a-InGaZnO4 obtained at a quenching rate of 3 K ps⁻¹, In atom (neighbours O at 2.04, 2.11, 2.16 and 2.24 Å; H at 1.78 Å; nearest metal In at 3.09 Å; 1.78 Å from the defect) at interstitial H (charge -1; as H on metal; nearest metals In at 1.8 Å, Ga at 1.9 Å, Ga at 2.5 Å, Ga at 2.8 Å and In at 3.8 Å) | HSE06 on r2SCAN geometries (remark: such values missed their lab check, which had only other elements; a learned potential made the glass; usually not the lowest form at this charge; includes a lasting rearrangement of the glass) | quadrupole coupling C_Q of ¹¹⁵In 219 MHz | field-gradient asymmetry η 0.53
amorphous In-Ga oxide (In:Ga = 1:1), In atom (bonded to 6 O; 2.71 Å from the defect) at interstitial H (charge -1; as a hydroxyl; nearest metals In at 2.6 Å, In at 2.7 Å, Ga at 2.8 Å, In at 2.8 Å and In at 3.0 Å) | LAK on r2SCAN geometries (remark: such values missed their lab check, which had only other elements; a learned potential made the glass; the structure isn't a minimum in HSE06; metals trap two of the electrons, and in HSE06 such forms are almost never as stable as charge +1; includes a lasting rearrangement of the glass; the sign means little, as η is near 1) | quadrupole coupling C_Q of ¹¹⁵In 225 MHz